Computed values

Within HSE06 on r2SCAN geometries, amorphous InGaZnO<sub>4</sub> generated with a cooling rate of 3 K/ps (non-defective) (remark: such values missed their lab check; a learned potential made the glass) is found to have a mean size of the quadrupole coupling C_Q of ¹⁷O (mean over 7 quenched samples) of 3.79 MHz, a mean size of the quadrupole coupling C_Q of ¹⁷O (lowest of 7 quenched samples) of 3.47 MHz, a mean size of the quadrupole coupling C_Q of ¹⁷O (highest of 7 quenched samples) of 4.00 MHz, a scatter (1σ) of the mean size of the quadrupole coupling C_Q of ¹⁷O (over 7 quenched samples) of 0.17 MHz, a mean size of the quadrupole coupling C_Q of ⁶⁷Zn (mean over 7 quenched samples) of 22.3 MHz and a mean size of the quadrupole coupling C_Q of ⁶⁷Zn (lowest of 7 quenched samples) of 21.3 MHz.
Within transition-state theory on HSE06-D3(BJ)//r2SCAN+rVV10, the reaction [C2H3O2]* + MoO2Br2 → Br* + [C2H3O2]MoO2Br at a full inhibitor layer of acetic acid (bound by AcOH + OH* → C2H3O2* + H2O; 3.4 per nm²), less one molecule per cell, on amorphous SiO2 with 4.1 OH per nm² (1.45 nm² cell, gas at 10 Pa) (remark: not checked against measurements; one patch of a glass that a learned potential made; the slab has a lower form; with estimated vibrations) is found to have a log10 of the rate constant of the reaction from the adsorbed state in s⁻¹ (400 °C) of -1.2.
CH<sub>3</sub>NC(CH<sub>3</sub>)NCH(ads) → CH<sub>3</sub>NC(CH<sub>3</sub>)NC(ads) + H(ads) on the Ru(0001) surface was studied in RPBE//rev-vdW-DF2 (remark: not checked against measurements), where its reaction energy (each species adsorbed separately) equals -0.24 eV.